Simulation summary

ScNi2Si (P63/mmc), neutral Ni-on-Si antisite, 32-atom cell, from the pure elements / DFT (PBEsol) / energy of formation 2.34 eV